compound	functional	remark	result
loss of one I atom from adsorbed MoOI to the surface, forming MoO* and I*, on Si-terminated MoSi2(112) in the tetragonal phase	rev-vdW-DF2	-	d(Mo–I) at the transition state for the bond being cleaved 3.35 Å; imaginary frequency of the transition state (magnitude, rigid slab) 21 cm-1; net Bader charge of the adsorbate at the transition state -1.12 e; zero-point energy correction to the forward activation energy -0.01 eV
*MoO2I2 + *Al → *MoO2I + *AlI on Mo(321)	rev-vdW-DF2	-	d(Mo–I) at the transition state for the bond being cleaved 4.52 Å; I-Al bond length in the transition state (forming bond) 3.42 Å; imaginary frequency of the transition state (magnitude, rigid slab) 25 cm-1; net Bader charge of the adsorbate at the transition state -1.75 e; zero-point energy correction to the forward activation energy 0.00 eV
Mo(NH2)I2* → Mo(NH2)I* + I* on the Mo/N-terminated β-Mo2N(001) surface	rev-vdW-DF2	the program warned about an electronic state	d(Mo–I) at the transition state for the bond being cleaved 4.16 Å; imaginary frequency of the transition state (magnitude, rigid slab) 32 cm-1; net Bader charge of the adsorbate at the transition state -0.69 e; zero-point energy correction to the forward activation energy -0.01 eV
MoOI2(a) → MoOI(a) + I(a) on the Si-terminated (110) face of Mo3Si	rev-vdW-DF2	-	d(Mo–I) at the transition state for the bond being cleaved 4.08 Å; imaginary frequency of the transition state (magnitude, rigid slab) 30 cm-1; net Bader charge of the adsorbate at the transition state -1.46 e; zero-point energy correction to the forward activation energy -0.01 eV